Computed values

Task: estimate the DFT-r2SCAN result for Mg2SnSiO6 (R3).
Answer: theoretical bandgap 4.40 eV

Task: estimate the DFT-PBE result for NbAg7 (Im-3m).
Answer: N(E) within ~0.2 eV of EF 1.655 states/eV per atom

Q: What does DFT-PBEsol give for Mg3AsH3 (Pm-3m)?
A: The compression modulus is 49 GPa.

Q: What does PET-MAD-S 1.6 (machine-learned potential) give for PbSb2P2I2 (R3m)?
A: The lowest Γ-point phonon frequency excluding acoustic modes (imaginary reported as negative) is -45.33 cm⁻¹.